Computed values

formula & space group & case & theory & remark & ⁴⁵Sc quadrupolar coupling constant C_Q [MHz] \\
\hline
hafnia & Pca2_1, orthorhombic & fluorine–scandium defect pair (F_O–Sc_Hf), charge -1, spin 1/2, on the O site with 3 Hf at a mean 2.10 Å, about C1 symmetry, nucleus: Sc with 6 O at 2.11 to 2.36 Å and 1 F at 2.14 Å, part of the defect, 3.89 Å from the atom with the most spin & PBEsol on HSE06 geometries & not checked against measurements; this charge is never the stable one; the electron may be partly the host's own & 13.2 \\
HZO & Pc, monoclinic & aluminum–scandium defect pair (Al_Hf–Sc_Hf), polar orthorhombic phase, Hf and Zr in alternate (001) planes, charge -1, spin 1/2, about C1 symmetry, nucleus: Sc with 7 O at 2.04 to 2.58 Å, part of the defect, 2.58 Å from the atom with the most spin & DD-PBE0 on HSE06 geometries & not checked against measurements; this charge is never the stable one & -19.8 \\